acid hydrolysis of the Mo–N bond by aqueous H3O⁺ in the MoO2(OH)-NHMoO2OH cluster model of an oxidized molybdenum nitride surface, reactants plus 3 explicit H2O, etchant conc. 1 M, hydrolysis route / LC-ωPBE-D3(BJ)/SMD//B3LYP-D4 (remark: this method missed its lab check; the metal has fewer neighbors than in many solids, so may react far more easily than its film; the metal may hold too few waters; ωB97M-V's barriers on metals are below measured ones; forms with a further bridge, which can be much lower, were left out) / Gibbs free energy barrier at 25 °C (largest rise from the reactants or any preceding minimum): 36.1 kJ mol⁻¹ / log10 of the Eyring rate constant per bond (s⁻¹) at 25 °C and 1 M etchant: 6.5
the aqueous cleavage of the Si-O bond of Si(OH)3-OSi(OH)3 (a cluster model of SiO2) by HF, 1 further explicit water, etchant at 1 mol/L, associative path / r2SCAN-D4/SMD//B3LYP-D4 (remark: this method missed its lab check) / Gibbs free energy barrier at 25 °C (largest rise from the reactants or any preceding minimum): 57.6 kJ mol⁻¹ / log10 of the Eyring rate constant per bond (s⁻¹) at 25 °C and 1 M etchant: 2.7
aqueous-phase reaction of H2O with GeH2(GeH3)-GeH3 (Ge cluster model) that breaks the Ge-Ge bond, in neat water with 4 additional explicit waters, direct route without adduct formation / LC-ωPBE-D3(BJ)/SMD//B3LYP-D4 (remark: this method missed its lab check; ωB97M-V's barriers for Ge and SiGe are far above those from measured etch rates) / Gibbs free energy barrier at 25 °C (largest rise from the reactants or any preceding minimum): 181.0 kJ mol⁻¹ / per-bond log10 TST rate (rate in s⁻¹) in water alone at T = 25 °C: -18.9
aqueous oxidation of the Si-As bond of SiH2(OH)-AsH2 (a cluster model of arsenic-doped silicon) by H2O2 with F⁻, multi-step oxidation pathway, 3 extra explicit waters, 1 mol L⁻¹ pre-associated etchant / ωB97M-V/SMD//B3LYP-D4 (remark: this method missed its lab check) / Gibbs free energy barrier at 25 °C (largest rise from the reactants or any preceding minimum): 71.4 kJ mol⁻¹ / lg(k/s⁻¹) per bond from Eyring theory at 25 °C and c(preassociated etchant) = 1 mol/L: 0.3